Computed values

Pt5FeV2 in Cmmm by MACE-MPA-0 (machine-learned potential) → formation energy from the elements -0.5 eV atom⁻¹
Ag2CuLiCl4 in Fmm2 by GGA-PBEsol → cell length a 7.764 Å, cell parameter along the b axis 7.765 Å, c 11.76 Å, mass per unit volume 4.012 g/cm3, average nearest-neighbour interatomic distance 2.367 Å
NiRu2Mo3 in P-6m2 by WC → D(E) averaged from about 0.2 eV below to about 0.2 eV above EF 0.879 states/eV per atom
ordered In0.25Al0.125Ga0.625P0.75Sb0.25 in Pm by GGA-PBEsol → formation energy from the elements -0.2 eV atom⁻¹
Sc2S2Se in R-3m by HSE03 → theoretical direct gap Eg,dir 3.112 eV
Ga2O3 in Pbcn by DFT-LDA (remark: doubtful: it includes the strain energy of another functional's geometry) → energy per atom referenced to the C2/m structure 48.12 meV atom⁻¹
ordered PbSe0.5S1.5 in Pmc21 by DFT-LDA → average volume per atom 23 A^3/atom
Fe4Ti3Mg in R-3m by AM05 → net magnetization 0.2 μB per atom